crystal & case & functional & remark & transition level above valence band of amorphous In2O3 (+3/+1) [eV] \\
\hline
an O vacancy with added H near the interface of amorphous HfO2 on amorphous In2O3 & 1.0 Å into the amorphous HfO2 from interface 1 & HSE06 & one site in one model; one charge is only metastable; the passivant doesn't stay bonded at the defect; a nearby site is lower; a lower state of another sort isn't counted; its depth differs with its charge; this method missed its lab check & 2.67 \\